## SiC (space group F-43m, #216), Si-site Cr at the Si core of the 90° Lomer dislocation, Burgers vector 1/2⟨110⟩, line along ⟨110⟩, glide plane (001), core structure: 5/7 ring, one defect per 12.3 Å of line
HSE06 on r²SCAN geometries results
remark: the same calculation in r2SCAN missed its lab check in Si; the crystal between the cell's cores is strongly sheared
binding energy to the dislocation (positive if they attract, Fermi level 0.34 eV above the valence band): 0.74 eV
binding energy to the dislocation (positive if they attract, Fermi level 2.18 eV above the valence band): 1.39 eV